Simulation summary

- Zr2TiNiPd3As4 in Pm: r2SCAN Bader partial charge averaged over Zr sites 1.66 e, Bader partial charge averaged over Ti sites 1.49 e, Bader partial charge averaged over Ni sites -0.10 e, Bader partial charge averaged over Pd sites -0.49 e, Bader partial charge averaged over As sites -0.81 e